1. Ti7RuAl24 (#123): r2SCAN compression modulus 120 GPa
2. Ti2NbC3 (P-3m1): r2SCAN compression modulus 279 GPa
3. CaNi3ZnAl (#189): r2SCAN compression modulus 115 GPa
4. Ba(ClO3)2·H2O (#15): r²SCAN+rVV10 compression modulus 39 GPa